First-principles data

formula  system  method  remark  adsorption energy (negative values indicate binding) [eV]
SiH₃N(CH₃)₂(ads) on (Ni,Si)-terminated NiSi(111) (Si precoverage = 2.6 atoms/nm²)  slab cell with a surface area of 1.16 nm²  optB88-vdW//rev-vdW-DF2  the same calculation in rev-vdW-DF2 missed its lab check on clean surfaces  -0.94